Calculations on FePdNi4 (F-43m, No. 216) with vdW-DF-cx yield a DOS within ~0.2 eV of EF of 1.171 states/eV per atom, a spin polarization P close to the Fermi level of -42.15 % and a largest on-site spin moment of 3.017 μ_B.